pristine W(110), H2 adsorbed on a full inhibitor layer of C6H6 (bound by C6H6 → C6H5* + ½ H2; 2.7 per nm²), 1.48 nm² cell by optB88-vdW//r2SCAN+rVV10 (remark: r2SCAN+rVV10 missed its lab check on layers' densities and losses) => molecular adsorption energy (negative if bound) -0.10 eV
pristine Cu(111), H2O adsorbed on a full inhibitor layer of diethyl sulfide (bound by Et2S → C4H9S* + ½ H2; 2.7 per nm²), 1.48 nm² cell by optB88-vdW//r2SCAN+rVV10 (remark: r2SCAN+rVV10 missed its lab check on layers' densities and losses) => molecular adsorption energy (negative if bound) -0.40 eV
pristine Ru(10-10), reaction RuO4 → RuO3* + O*, 0.92 nm² cell by RPBE//r2SCAN+rVV10 (remark: not checked against measurements; its electronic state is in doubt; other bonds change too; r2SCAN+rVV10's magnetism here may be an artefact) => reaction energy (from the separated reactants to the adsorbed products) -4.95 eV
bare TiN(100), reaction [C4H9S]* + LaCp3 → C5H5* + [C4H9S]La(C5H5)2 (LaCp3 = tris(cyclopentadienyl)lanthanum) at a full inhibitor layer of butanethiol (bound by BuSH → C4H9S* + ½ H2; 5.6 per nm²), 1.78 nm² cell, gas at 10 Pa by transition-state theory on rev-vdW-DF2//r2SCAN+rVV10 (remark: not checked against measurements; an inhibitor lifts off the surface, over an unknown barrier; from a constrained structure, not a true saddle; the final products' energy is unknown; the reference layer relaxed to a lower form; with estimated vibrations) => log10 of the net rate per site in s⁻¹, ignoring competing reactions (150 °C) -51.8, log10 of the net rate per site in s⁻¹, ignoring competing reactions (250 °C) -42.1, log10 of the net rate per site in s⁻¹, ignoring competing reactions (350 °C) -35.5
OH-terminated amorphous HfO₂ (6.7 OH nm⁻²), reaction O-[C3H9Si]* + Hf(NO3)4 → O-Hf(NO3)3* + [C3H9Si]NO3 at a full inhibitor layer of (dimethylamino)trimethylsilane (bound by SiMe3(NMe2) + H* → SiC3H9* + C2H7N; 2.5 per nm²), 1.19 nm² cell, gas at 10 Pa by transition-state theory on optB88-vdW//r2SCAN+rVV10 (remark: not checked against measurements; one patch of a glass that a learned potential made; with estimated vibrations) => log10 of the net rate per site in s⁻¹, ignoring competing reactions (150 °C) -16.4, log10 of the net rate per site in s⁻¹, ignoring competing reactions (250 °C) -14.0, log10 of the net rate per site in s⁻¹, ignoring competing reactions (350 °C) -12.3
methylated amorphous SiO2 (a model of SiOCH), with 2.8 Si-CH3 and 1.4 OH per nm², reaction C4H11O3Si* + H2 → Si(nBu)(OH)3 + H* at a full inhibitor layer of butyltrihydroxysilane (bound by Si(nBu)(OH)3 → SiC4H11O3* + H*; 2.8 per nm²), 1.45 nm² cell by r2SCAN+rVV10 (remark: one patch of a glass that a learned potential made; the slab may have a lower form) => length of the new H-Si bond in the product 1.48 Å